[rev-vdW-DF2] reaction IrCp(CO)2* → Ir(CO)2* + (Cp)* on Ir(111) precovered with 1.2 (Cp) per nm², surface cell area 1.61 nm²: iridium-carbon distance in the activated complex (bond being broken) = 2.60 Å, magnitude of the TS imaginary frequency with the slab atoms held fixed = 136 cm-1, q_Bader(ads) at the TS = -0.46 e, ZPE correction to E_a,fwd = -0.07 eV